| Formula | Space group | System | Functional | Specific surface energy [J m-2] |
|---|---|---|---|---|
| LaSiP₂F(010) surface | No. 29 | - | DFT (r2SCAN) | 0.84 |
| Nb₃Ag(100) surface | No. 223 | - | r²SCAN+rVV10 | 2.53 |
| Ca₄Y₂Pb₂CO(201) surface | No. 123 | - | DFT (r2SCAN) | 1.14 |
| Mg2AlTaN4 | Pmn21 | (010) surface | DFT (r2SCAN) | 1.33 |